[harmonic transition-state theory on rev-vdW-DF2] CCHCHC* → CHCHC* + C* on Ru(10-11) (remark: this method missed its lab check on barriers): log10 of the forward rate constant in s⁻¹ (200 °C) = -1.3, log10 of the forward rate constant in s⁻¹ (300 °C) = 1.2, log10 of the forward rate constant in s⁻¹ (400 °C) = 3.0, log10 of the backward rate constant in s⁻¹ (300 °C, per site at unit coverages) = -1.4
[harmonic transition-state theory on RPBE//rev-vdW-DF2] reaction MoCp(CO)* → Mo(CO)* + (Cp)* on Mo(111): log10 of the forward rate constant in s⁻¹ (200 °C) = 4.4, log10 of the forward rate constant in s⁻¹ (300 °C) = 5.9, log10 of the forward rate constant in s⁻¹ (400 °C) = 6.9, log10 of the backward rate constant in s⁻¹ (300 °C, per site at unit coverages) = 6.5
[harmonic transition-state theory on rev-vdW-DF2] *CH2CHCHCH + *O → *CH2CHCHC + *OH on Rh(111) (remark: this method missed its lab check on barriers): log10 of the forward rate constant in s⁻¹ (200 °C, per site at unit coverages) = 1.0, log10 of the forward rate constant in s⁻¹ (300 °C, per site at unit coverages) = 3.2, log10 of the forward rate constant in s⁻¹ (400 °C, per site at unit coverages) = 4.8, log10 of the backward rate constant in s⁻¹ (300 °C, per site at unit coverages) = 3.8